First-principles data

| formula | space group | functional | result |
|---|---|---|---|
| Zn2InGa2 | I4/mmm | DFT-r2SCAN | 4s-projected electron count per Ga site in the occupied bands 1.3; occupied Ga 4s band center relative to the Fermi level -6.07 eV; 4p-projected electron count per Ga site in the occupied bands 2.4; occupied Ga 4p band center relative to the Fermi level -3.90 eV |
| Ca$_{2}$Pd$_{3}$PtGa$_{4}$ | P-4m2, no. 115 | DFT-r2SCAN | incompressibility 98 GPa |
| TiTeSe | C2/m, no. 12 | r2SCAN+rVV10 | shortest Ti–Se distance 2.53 angstrom; shortest Ti–Te distance 2.78 angstrom |
| Sr$_{2}$La$_{3}$NpN$_{6}$ | C2/m, no. 12 | DFT-r2SCAN | 5d-projected electron count per La site in the occupied bands 1.5; mean energy of the filled lanthanum 5d states measured from the valence band edge -2.28 eV; 4f-projected electron count per La site in the occupied bands 0.2; mean energy of the filled lanthanum 4f states measured from the valence band edge -1.78 eV; 6d-projected electron count per Np site in the occupied bands 1.9; mean energy of the filled neptunium 6d states measured from the valence band edge -2.61 eV |
| Ti4Cr2Ge3C3 | C2/c | DFT-r2SCAN | 3d-projected electron count per Ti site in the occupied bands 2.9; occupied Ti 3d band center relative to the Fermi level -2.82 eV; 3d-projected electron count per Cr site in the occupied bands 5.0; occupied Cr 3d band center relative to the Fermi level -2.72 eV; 4s-projected electron count per Ge site in the occupied bands 1.4; occupied Ge 4s band center relative to the Fermi level -8.96 eV |
| Ba$_{2}$Sr$_{3}$As$_{3}$ | P6$_{3}$/mcm, no. 193 | r2SCAN+rVV10 | average Bader volume of Ba 27.8 Å^3; average Bader volume of Sr 24.4 Å^3; average Bader volume of As 45.0 Å^3 |
| Ce2Ti2SiO9 | C2/m | r2SCAN+U shifted to the HSE06 gap | RI (λ = 589 nm, ⊥ ab plane) 2.14; n$_{a}$(589 nm) 2.20; index of refraction for b-polarized light (589 nm) 2.22 |
| CaMg8Ni4 | I4/mmm | DFT-r2SCAN | shortest Mg–Ni distance 2.68 angstrom; shortest Ca–Mg distance 3.09 angstrom |